compound & space group & functional & result \\
\hline
cubic Sc₆Mg₂N & #225 & r2SCAN & interband part of Im ε(ω) at a photon energy of 0.5 eV 56; interband part of Im ε(ω) at a photon energy of 0.75 eV 51; interband part of Im ε(ω) at a photon energy of 1 eV 40; interband part of Im ε(ω) at a photon energy of 1.25 eV 26; interband part of Im ε(ω) at a photon energy of 1.5 eV 19; interband part of Im ε(ω) at a photon energy of 2 eV 13 \\
EuNi2P2 & I4/mmm & r2SCAN & interband part of Im ε(ω) at a photon energy of 3 eV 7.1; interband part of Im ε(ω) at a photon energy of 5 eV 7.0 \\
NiAs-type AlP & #194 & r2SCAN & interband part of Im ε(ω) at a photon energy of 0.5 eV 2.1; interband part of Im ε(ω) at a photon energy of 0.75 eV 1.2; interband part of Im ε(ω) at a photon energy of 1 eV 1.3; interband part of Im ε(ω) at a photon energy of 1.25 eV 0.82; interband part of Im ε(ω) at a photon energy of 1.5 eV 0.43; interband part of Im ε(ω) at a photon energy of 2 eV 5.1 \\
hexagonal PrNi₅ & #191 & r2SCAN & interband part of Im ε(ω) at a photon energy of 3 eV 11; interband part of Im ε(ω) at a photon energy of 5 eV 7.0 \\
cubic La₄Rh₇Ga₆ & #229 & r2SCAN & interband part of Im ε(ω) at a photon energy of 3 eV 19; interband part of Im ε(ω) at a photon energy of 5 eV 7.7 \\
tetragonal Hf₂Pt₃Ag & #99 & r2SCAN & interband part of Im ε(ω) at a photon energy of 0.5 eV 17; interband part of Im ε(ω) at a photon energy of 0.75 eV 11; interband part of Im ε(ω) at a photon energy of 1 eV 15; interband part of Im ε(ω) at a photon energy of 1.25 eV 18; interband part of Im ε(ω) at a photon energy of 1.5 eV 12; interband part of Im ε(ω) at a photon energy of 2 eV 7.2 \\
ScMg2Sn & P4/mmm & r2SCAN & interband part of Im ε(ω) at a photon energy of 3 eV 14; interband part of Im ε(ω) at a photon energy of 5 eV 8.6 \\
tetragonal YScMg₄Zn₂ & #115 & r2SCAN & interband part of Im ε(ω) at a photon energy of 0.5 eV 9.6; interband part of Im ε(ω) at a photon energy of 0.75 eV 15; interband part of Im ε(ω) at a photon energy of 1 eV 28; interband part of Im ε(ω) at a photon energy of 1.25 eV 31; interband part of Im ε(ω) at a photon energy of 1.5 eV 24; interband part of Im ε(ω) at a photon energy of 2 eV 18 \\